FeIn2S4 (Fd-3m) (+1.2% uniaxial strain along [001]) was studied in PBEsol, where its density of states within about 0.4 eV of the Fermi level equals 0.379 states/eV per atom, its spin polarisation near the Fermi level equals -91.43 %, its largest spin moment on one atom equals 3.061 μB, its energy relative to the unstrained cell equals 0.645 meV/atom and its uniaxial stress, positive in tension equals 0.829 GPa. Within LDA, KCo2Zn9 (P6/mmm) is found to have a density of states within about 0.4 eV of the Fermi level of 0.532 states/eV per atom.